DFT results

When a two-dimensional crystal of Ta3Se4S2 (on the lattice of Pt3Se4S2) is calculated with DFT (PBEsol), the E_vac − EF is 5.27 eV.
When a two-dimensional crystal of Ta2Te3Se is calculated with DFT (LDA) (remark: doubtful), the E_vac − EF is 4.79 eV.
We ran DFT (LDA) on a sheet of Ga2SSeTe (on the lattice of Sb2SSeTe) (remark: doubtful) and found that its E_vac − EF is 6.09 eV.
We ran DFT (PBE) on a sheet of ZrSnSe4 (+1.5% biaxial strain in its plane) and found that its E_vac − EF is 5.99 eV.
We ran DFT (LDA) on a two-dimensional crystal of PbGeCTe (+1% biaxial strain in its plane) (remark: doubtful) and found that its E_vac − EF is 3.70 eV.
When a two-dimensional crystal of Nb2CO2 (-2% biaxial strain in its plane) is calculated with DFT (PBEsol), the E_vac − EF is 5.85 eV.
When a two-dimensional crystal of WTaSe4 is calculated with DFT (r2SCAN), the E_vac − EF is 5.43 eV.
When a sheet of InSb is calculated with DFT (PBEsol), the E_vac − EF is 4.31 eV.
When a sheet of InAsS4 (+2% biaxial strain in its plane) is calculated with DFT (PBE), the E_vac − EF is 6.27 eV.
When a two-dimensional crystal of GeBiGaTe4 (on the lattice of GeBiSbTe4) is calculated with DFT (PBE) (remark: doubtful), the E_vac − EF is 5.09 eV.
When a two-dimensional crystal of GaKSSe is calculated with DFT (PBE) (remark: doubtful), the E_vac − EF is 7.17 eV.
When a sheet of Zr2HfSnTe8 (-1.6% biaxial strain in its plane) is calculated with DFT (PBEsol), the E_vac − EF is 4.99 eV.
When a sheet of GeBi2Se4 is calculated with DFT (PBEsol) (remark: doubtful), the E_vac − EF is 5.63 eV.
When a two-dimensional crystal of WS2 (tungsten disulfide) is calculated with DFT (r2SCAN), the E_vac − EF is 5.02 eV.
When a two-dimensional crystal of Ga2SeTe2 (on the lattice of Sb2SeTe2) is calculated with DFT (PBE), the E_vac − EF is 5.39 eV.
We ran DFT (LDA) on a sheet of BiNbSe4 (+0.75% uniaxial strain in its plane, at right angles to a shortest lattice vector) and found that its E_vac − EF is 5.77 eV.
When a two-dimensional crystal of CeOTe is calculated with PW91 (remark: doubtful), the E_vac − EF is 5.32 eV.
We ran DFT (PBEsol) on a two-dimensional crystal of NbCrTe4 (+4% biaxial strain in its plane) and found that its E_vac − EF is 4.93 eV.
When a two-dimensional crystal of VTiO4 is calculated with DFT (PBEsol), the E_vac − EF is 6.29 eV.
We ran DFT (LDA) on a two-dimensional crystal of WNbTe4 (+1% biaxial strain in its plane) and found that its E_vac − EF is 5.24 eV.
When a two-dimensional crystal of TaSTe (+2% biaxial strain in its plane) is calculated with DFT (PBEsol) (remark: doubtful), the E_vac − EF is 4.23 eV.
We ran DFT (r2SCAN) on a two-dimensional crystal of VS2 (vanadium disulfide) and found that its E_vac − EF is 5.55 eV.
We ran DFT (PBE) on a two-dimensional crystal of NbSSe (+4.5% uniaxial strain in its plane, at right angles to a shortest lattice vector, other dimensions held) (remark: doubtful) and found that its E_vac − EF is 5.80 eV.
When a sheet of V2GeO2 is calculated with DFT (PBEsol), the E_vac − EF is 5.38 eV.
We ran DFT (PBEsol) on a two-dimensional crystal of GeSc2SeTe3 (remark: doubtful) and found that its E_vac − EF is 5.15 eV.
We ran DFT (LDA) on a sheet of TiSnTaSe6 (remark: doubtful) and found that its E_vac − EF is 5.57 eV.
We ran DFT (LDA) on a two-dimensional crystal of SnTiSe4 and found that its E_vac − EF is 5.83 eV.
When a two-dimensional crystal of SnTiS2Se2 (-1% biaxial strain in its plane) is calculated with DFT (LDA), the E_vac − EF is 6.00 eV.
We ran revPBE on a sheet of ZrTe2 and found that its E_vac − EF is 4.81 eV.
We ran RPBE on a sheet of HfSnS2Te2 (-3% uniaxial strain in its plane, at right angles to a shortest lattice vector) (remark: doubtful) and found that its E_vac − EF is 5.14 eV.
When a two-dimensional crystal of Au2Te2Se is calculated with hybrid DFT (HSE06) (remark: doubtful: this k-mesh is coarse for a metal), the E_vac − EF is 5.00 eV.
When a two-dimensional crystal of Nb2Te3Se (on the lattice of Hf2Te3Se) is calculated with DFT (PBE) (remark: doubtful), the E_vac − EF is 4.86 eV.